r2SCAN with HSE06 band edges gives a H interstitial in MgMoO4·H2O [P-1] an unpaired electron number in the q = +1 state of 0.00, an unpaired electron number in the q = 0 state of 1 and an unpaired electron number in the q = -1 state of 0.00.
r2SCAN with HSE06 band edges gives a Se-site vacancy in Mg2OSe [Pmmn] an E_ZPL (electron capture, initial charge +2) of 1.85 eV, a lattice reorganization energy λ (e⁻ capture, initial q = +2) of 0.68 eV, a mean phonon energy of the q → q − 1 electron-capture transition with q = +2 of 40 meV, a lower bound on the electron–phonon coupling strength (Huang–Rhys S) for electron capture at defect charge +2 of 16.9, a classical activation energy for non-radiative electron capture by a centre of charge +2 of 0.50 eV and a PL band maximum ħω_max for radiative capture of a CBM electron in charge state +2 of 1.17 eV.
HSE06 gives Mg on Si's site in orthorhombic MgSiN2 [Pna21] a (-/2-) charge transition level above the VBM of 1.68 eV and a (-/2-) charge transition level below the CBM of 3.85 eV.
r2SCAN with HSE06 band edges gives O vacancy in BiBO3 [P21/c] (site 4e at 0.26 0.02 0.36, in the growth that favours it most) (remark: further charges may be stable) a ΔEf(q = +2) with the Fermi energy at the VBM of -2.73 eV, a ΔEf(q = +1) with the Fermi energy at the VBM of 0.09 eV, a ΔEf(q = 0) with the Fermi energy at the VBM of 2.73 eV, a ΔEf(q = -1) with the Fermi energy at the VBM of 6.19 eV and a ΔEf(q = -2) with the Fermi energy at the VBM of 9.21 eV.
r2SCAN gives the (010) surface plane of BaBiClO2 [Cmcm] (terminated by Cl over Ba, from the bulk band edges) a conduction band minimum below the vacuum level of 2.36 eV.
r2SCAN+rVV10 predicts that C12H12CdCl2N2O2 [P-1] has a layer thickness between outermost atomic planes of 9.48 Å, an interlayer d-spacing of the bulk of 7.81 Å and a min. interlayer contact length of 2.06 Å.
r2SCAN predicts that the (011) surface plane of CaMg2Rh [Pnma] (terminated by CaMg over Rh) has a work function of 2.82 eV.
r2SCAN gives a statistically disordered mixed crystal of BeS0.492Se0.508 [F-43m] an atomic volume of 15.8 Å³/atom.
r2SCAN+rVV10 with HSE06 band edges predicts that As on Ge's site in GeSe2 [Fdd2] (site 16b at 0.12 0.14 -0.02) has a (+/0) charge transition level above the VBM of 1.26 eV, a (+/0) charge transition level below the CBM of 1.23 eV, a (0/-) charge transition level above the VBM of 1.41 eV and a (0/-) charge transition level below the CBM of 1.07 eV.
r2SCAN with HSE06 band edges gives alpha-Ga4GeO8 [C2/m] a p-type pinning energy E_pin(p) − E_VBM of 2.17 eV and an n-type doping limit below the CBM of 0.37 eV.
r2SCAN predicts that a neutral S vacancy in SrS3 [P-421m] (site 2c at 0 0.5 0.19, S-rich) has a formation energy of 0.73 eV.
HSE06 gives the complex formed by substitutional F on the O site and a Zr-site vacancy in monoclinic O2Zr (remark: F_O–v_Zr can rearrange into a lower defect; v_Zr can rearrange into a lower defect) a pair binding energy for F_O^+ + V_Zr^4- ⇌ (F_O-V_Zr)^3- (positive = bound) of 1.60 eV.
HSE06 predicts that a random alloy of Cu2ZnSiSe3S [Pmn21] has a computed energy gap including spin-orbit interaction of 1.89 eV and a computed band-gap bowing of 0.14 eV.
r2SCAN with HSE06 band edges predicts that F on the O site in F2O4Pb2S [C2/c] (site (0.09, 0.36, 0.29), multiplicity 8, Wyckoff letter f) has a (+/-) charge transition level above the VBM of 2.20 eV and a (+/-) charge transition level below the CBM of 2.85 eV.
r2SCAN predicts that a statistically disordered mixed crystal of Al3.75Ni0.25C3 [R-3m] has a ΔE_mix of 51.0 meV atom⁻¹, an enthalpic interaction parameter of 1.523 eV per shared site, a total spin moment per atom of 0.07 Bohr magnetons per atom, a theoretical density of 3.15 g/cm3 and a deviation from Vegard's law, (V − V_Vegard)/V_Vegard of 0.7 %.
r2SCAN with HSE06 band edges predicts that H in an interstitial position in CuHoS2 [Pnma] has an E_ZPL (electron capture, initial charge 0) of 1.47 eV, a lattice reorganization energy λ (e⁻ capture, initial q = 0) of 0.45 eV, a mean phonon energy of the q → q − 1 electron-capture transition with q = 0 of 64 meV, a classical activation energy for non-radiative electron capture by a centre of charge 0 of 0.58 eV, a PL band maximum ħω_max for radiative capture of a CBM electron in charge state 0 of 1.02 eV and a spectral width of the emission at T = 300 K (e⁻ capture, initial q = 0) of 0.43 eV.